- one phosphorus atom incorporated on the silicon sublattice in the outermost plane of the silicon-terminated (011) face of PtSi, shortest axis b, longest axis c: BEEF-vdW on rescaled rev-vdW-DF2 geometries (remark: the same calculation in rev-vdW-DF2 missed its lab check on pure metals) ΔE for host + PH₃(g) → host with P in place of one Si + 3/2 H₂(g) + Si(s) -0.23 eV, E_segr from a like site at 5.1 Å depth to this site (negative if exothermic) -0.99 eV
- cubic Ca₄Rh₃H₁₂ (space group Im3̄m, #229), at the r2SCAN equilibrium geometry: LAK + Boltzmann transport with a constant relaxation time (remark: the same calculation in r2SCAN missed its lab check on Hall coefficients for a constant mean free path; the mean Hall coefficient's sign depends on the scattering that is assumed) low-field ordinary Hall constant at 295 K (positive if hole-like) 0.442 ×10⁻¹⁰ m³/C
- polar orthorhombic (Pca21) ZrO2 with Sc on 9.38% of the cation sites and V on 9.38% of the cation sites, stress-free, one quasi-random Zr26Sc3V3O64 cell, single domain, axis 1 the long one and 3 along the polarization as counted from fluorite: r²SCAN+rVV10 (remark: not checked against measurements; functionals disagree widely) d33 piezoelectric coefficient -0.8 pm/V, effective thin-film piezoelectric constant d33,f, clamped in plane, along c -2.55 pm/V
- amorphous InGaZnO4 (cooled at 3 K/ps), In atom (bonded to 6 O; 3.93 Å from the defect) at an O vacancy holding one H (charge +1; as H on metal; the missing O was bonded to 3 In; nearest metals In at 1.9 Å, In at 2.2 Å, In at 2.3 Å, Ga at 2.9 Å and Ga at 3.5 Å): r²SCAN (remark: such values missed their lab check, which had only other elements; a learned potential made the glass) ¹¹⁵In quadrupolar coupling constant C_Q -137 MHz, η_Q 0.59
- COH(ads) → CO(ads) + H(ads) on NiAl(110) with mixed Al/Ni termination: RPBE//rev-vdW-DF2 barrier height from the adsorbed reactant to the transition state 1.24 eV
- glassy MgSiO₃, reaction Si-O + H2O → Si-OH + H-O of one molecule with one Si-O bond, representative scissile bond of 1.62 Å, attacked Si center 4-fold coordinated by O, departing O 2-fold by Si with a bond angle of 122°: r²SCAN+rVV10 (remark: a learned potential made the glass; other bonds change too) ZPE correction to the energy of the reactant complex (relative to the isolated molecule and pristine glass) 0.14 eV
- reaction HC₃N(g) + e⁻ → CHCC⁺(g) + N(g) + 2e⁻, parent molecule: cyanoacetylene: B2GP-PLYP-D3(BJ)//ωB97X-D3(BJ) (remark: this method's mean absolute error is over its lab check's limit) thermochemical threshold at 0 K 17.51 eV
- amorphous multicomponent oxide with In, Ga and Zn cations in a mole ratio of 5:1:3, Zn atom (bonded to 4 O; 3.37 Å from the defect) at interstitial H (charge -1; as a hydroxyl; nearest metals Ga at 2.4 Å, Ga at 2.5 Å, In at 2.6 Å, Zn at 3.0 Å and In at 3.1 Å): r²SCAN (remark: not checked against measurements; a learned potential made the glass; it may ionize in a larger cell; metals trap two of the electrons, and in HSE06 such forms are almost never as stable as charge +1; includes a lasting rearrangement of the glass; without the cell's charged background, about 0.2 eV higher per unit of positive charge; with the core hole its sign may differ) initial-state Zn 1s core-level shift (CLS) from the mean Zn binding energy in the defect-free film 0.34 eV, initial-state chemical shift of the Zn 1s XPS binding energy from the same atom's defect-free value 0.30 eV
- CH₂ adsorbed on CH₃-precovered Ru(0001) with 6.9 CH₃ per nm², simulation cell of 1.02 nm² in the surface plane: rev-vdW-DF2 net atoms-in-molecules (AIM) charge of the adsorbate -0.45 e, ΔΦ_ads 0.01 eV, highest harmonic vibrational frequency of the adsorbate 2898 cm⁻¹
- Si-N bond breaking by HF(aq) in SiCN modeled as a Si(CH₃)₂(NH₂)-NHSiH₃ cluster, 3 added explicit waters, c(etchant) = 1 mol/L, along the associative path: ωB97M-V/SMD//B3LYP-D4 (remark: this method missed its lab check) electronic energy of the reactant complex relative to the isolated reactants -70.6 kJ/mol, electronic energy of the Si–F bond-forming first transition state with respect to the separated reactants -47.1 kJ/mol, E_el(INT1, adduct) − E_el(separated reactants) -98.8 kJ/mol, electronic energy of the second transition state (hydrogen transfer) with respect to the isolated reactants -31.4 kJ/mol, electronic energy of the second intermediate (adduct) relative to the isolated reactants -37.9 kJ/mol, E_el(TS3, Si–N breaking and H transfer) − E_el(separated reactants) -22.5 kJ/mol
- MoOBr adsorbed on the Mo(321) surface: detailed balance with unit sticking on r²SCAN+rVV10//rev-vdW-DF2 (remark: the same calculation in rev-vdW-DF2 missed its lab check on binding energies; some starts fell apart, so it may be short-lived) log10 of the desorption rate constant in s⁻¹ at 200 °C -56.7, log10 of the desorption rate constant in s⁻¹ at 300 °C -43.6, log10 of the desorption rate constant in s⁻¹ at 400 °C -34.4
- SnMe(NMe2)3 adsorbed on bare Cu(111), undissociated, 0.67 molecules/nm²: rev-vdW-DF2 (remark: at best metastable, as a reacted form is lower in r2SCAN+rVV10) shortest bond length between an Sn atom of the adsorbate and an Cu atom of the surface 2.53 Å
- ferroelectric o-phase (Pca21) Hf₀.₅Zr₀.₅O₂ (001) layer between two grounded Mo (110) contacts, 8 cation planes thick, ordered alloy, bcc Mo strained to fit the film, abrupt single-domain model, polarization counted from cubic fluorite, with 1/2 O removed for each outermost cation at its top interface: PBEsol on r²SCAN+rVV10 geometries (remark: not checked against measurements; such voltages were far off in lab checks, mostly with the wrong sign) built-in potential difference at zero D field (electron SBH, top minus bottom) -0.27 V
- amorphous multicomponent oxide with In, Ga and Zn cations in a mole ratio of 4:2:3, O atom (bonded to 2 In and 2 Ga; 2.89 Å from the defect) at an O vacancy holding two H (charge +2; as one H on metal and a hydroxyl; the missing O was bonded to 3 In and 1 Zn; nearest metals In at 2.0 Å, Zn at 2.1 Å, In at 2.3 Å, In at 2.7 Å and Ga at 3.1 Å): LAK on r²SCAN geometries (remark: such values missed their lab check; a learned potential made the glass) ¹⁷O quadrupolar coupling constant C_Q 1.38 MHz
- gaseous SnCl3, name: tin trichloride: r²SCAN-D4//ωB97X-D3(BJ) (remark: not checked against measurements) vertical IP 9.59 eV, adiabatic ionization energy 8.78 eV, EA_vert 3.18 eV, EA_ad 3.97 eV, vertical photodetachment energy of the anion 4.35 eV
- chlorine-passivated silicon (001) 2×1 surface having SB steps with rebonded edge atoms, reaction GeH4(g) + Cl* → H* + GeH3Cl(g) (exchange with a surface group; the two bonds swap partners) at a surface Si atom that is rebonded to a step, 4.73 nm² slab cell: transition-state theory on HSE06-D3(BJ)//r²SCAN+rVV10 (remark: not checked against measurements) log10 of the rate coefficient in s⁻¹ for crossing the barrier out of the adsorbed state at 800 °C 4.4